- reaction Rh(EtCp)* + O* → Rh* + cyclo[C(CH2CH3)CH(O)CHCHCH]* on Rh(100): optB88-vdW//rev-vdW-DF2 (remark: the same calculation in rev-vdW-DF2 missed its lab check; the saddle is only one stage's, and another may be higher; DFT didn't follow the whole path) ΔE‡ from the separately adsorbed reactants 1.79 eV
- reaction Ru(acac)2(CO)2* + O* → Ru(acac)(CO)2* + CH3C(O)2CHC(CH3)O* on Ru(0001) precovered with 7.5 O per nm², 1.59 nm² cell, acac: acetylacetonate: optB88-vdW//rev-vdW-DF2 (remark: the same calculation in rev-vdW-DF2 missed its lab check on clean surfaces' barriers; the barrier may be too low, as DFT didn't follow the whole path; DFT didn't follow the whole path) ΔE‡ from the separately adsorbed reactants 2.30 eV
- CH* + O* → OH* + C* on the Ir(100) surface: optB88-vdW//rev-vdW-DF2 (remark: the same calculation in rev-vdW-DF2 missed its lab check) ΔE‡ from the separately adsorbed reactants 1.44 eV